ScU3Cu8Si8 (No. 107), +4.5% isotropic strain within the (001) plane
functional: HSE
magnetic moment: 0.32 Bohr magnetons per atom

Sr2MnNbO6 (No. 87)
functional: LAK
magnetic moment: 0.40 Bohr magnetons per atom

WMn2Ni (P4/mmm)
functional: LDA
magnetic moment: 0.17 Bohr magnetons per atom

Fe2Ir2Pd3 (No. 160)
functional: HSEsol
magnetic moment: 1.25 Bohr magnetons per atom